Sr2CaIn2As4 [C2/m] by HSE06 => average distance from Sr to its 5 nearest neighbors 3.138 Å, average distance from Ca to its 5 nearest neighbors 3.087 Å